Simulation summary

With r2SCAN meta-GGA, we obtain for orthorhombic BiOF (space group #62) a hole mass (along b) of 1.9 m_e, a hole mass (along a) of 4.7 m_e and a hole mass (along c) of 6.8 m_e.
With r2SCAN+rVV10, we obtain for triclinic C10H26IKN2O6 (space group #2) a bulk modulus of 16 GPa.
Calculations on triclinic C18H28Br2O2 (space group #2) with HSE06 hybrid DFT yield a computed band gap of 4.3 eV.
With r2SCAN meta-GGA, we obtain for hexagonal GaNb3C2 (space group #194) a resistivity times mean free path along worst axis of 50.3 ×10⁻¹⁶ Ω m².